First-principles data

Q: What does DFT (PBEsol) give for a (110)-oriented Sc$_3$GaB surface in Pm$\bar{3}$m?
A: The vacuum work function is 2.96 eV.

Task: estimate the r2SCAN+rVV10 result for Sn6As7P in C2.
Answer: bulk modulus B 46 GPa

Q: What does hybrid DFT (HSE06) give for InGaP2 in R3m?
A: The formation energy per atom is -0.39 eV/atom.

Task: estimate the DFT (r2SCAN) result for L11 PtAg.
Answer: V/N 16.0 Å³ per atom

Q: What does r2SCANh give for SnGeS$_2$ in Pmc2$_1$?
A: The formation energy per atom is -0.35 eV/atom.

Q: What does r2SCAN, from the Fermi surface give for CsSrLaNi$_6$P$_6$ in P4/nmm?
A: The ⟨ω$_p$⟩ is 4.03 eV.

Q: What does r2SCAN+rVV10 give for MgZn4S5 in Cmc21?
A: The magnetic moment is 0.00 μB/atom.

Q: What does DFT (r2SCAN) give for Sn$_3$Ta$_4$O$_{13}$ in R3m?
A: The V/N is 14.9 Å³ per atom.

Q: What does hybrid DFT (HSE06) give for Bi$_2$TeF$_4$ in R$\bar{3}$m?
A: The theoretical electronic band gap is 1.89 eV.

Q: What does r2SCAN+rVV10 give for BiO2 in C2/c?
A: The bulk modulus B is 93 GPa.

Task: estimate the r2SCAN+rVV10 result for Ag$_2$HgSnS$_4$ in I$\bar{4}$2m.
Answer: calculated density 5.66 g/cm3, decomposition energy ΔE$_d$ (compound minus competing phases) 21 meV atom⁻¹ and E$_{coh}$ 3.15 eV/atom
Experiment gives Ag2HgSnS4 (orthorhombic) a density of 5.774 g/cm³ (calculated from lattice parameters, X-ray).

Task: estimate the vdW-DF-cx result for RhTe$_2$ in Pnnm.
Answer: calculated density 8.37 g/cm3, decomposition energy ΔE$_d$ (compound minus competing phases) 40 meV atom⁻¹ and DOS at E$_F$ 0.76 per eV per atom
In the lab, RhTe2 (pyrite, Pa-3) shows a density of 8.89 g/cm³ (polycrystal, X-ray density from lattice parameter).

Task: estimate the DFT (r2SCAN) result for LuS$_2$ in P2$_1$/c.
Answer: V/N 19.1 Å³ per atom

Q: What does r2SCAN+rVV10 give for the (010) surface of SiO(SO3) in P21/c?
A: The IP is 7.24 eV.

Q: What does DFT (r2SCAN) give for ScTiN$_2$ in Fd$\bar{3}$m?
A: The V/N is 10.3 Å³ per atom.

Q: What does r2SCAN+rVV10 give for V2O5 in P4/nmm?
A: The bulk modulus B is 63 GPa.
Measurements on V2O5 (Pmmn) find a bulk modulus of 50 GPa.